Computed values

compound, space group, system, method, remark, highest phonon wavenumber at q = 0 (without LO–TO splitting) [cm^-1]
yttrium indium nitride (Y5InN6), P2/m, +0.8% biaxial strain in the (010) plane, PBEsol, without LO-TO splitting, 558
barium silver gold antimonide (Ba2AgAuSb2), Pc, "+1% uniaxial strain along [100], other dimensions held", PBEsol, without LO-TO splitting, 164
Bi3S3O2, I4/mmm, +1.6% biaxial strain in the (001) plane, rVV10, without LO-TO splitting, 484
cobalt silicide (Co2Si), Fm-3m, -, PBEsol, without LO-TO splitting, 436